Compound	Space group	System	Functional	Magnetic moment [Bohr magnetons per atom]
Ge2Ni2O5	P-3m1, no. 164	-	LDA	0.2
D022 Pd3V	-	(001) in-plane biaxial strain of +1.2%	PBE	0.1
CrLaO6Te	P-31c, no. 163	+2.25% axial strain along [11-20] at fixed cross-section	PBEsol	0.3
MnPdPt2	P4mm, no. 99	-	LDA	1.0
FeNi3B2	Fmm2	+1.5% biaxial strain in the (100) plane	PBEsol	0.4
Co3Fe2Ni2	I4mm, no. 107	+2.4% axial strain in the [110] direction	PBE	1.6
CrFe2P12	P21/c	-	PBE	0.1
CaFeIn3Ge	Cmcm	-	PBE	0.0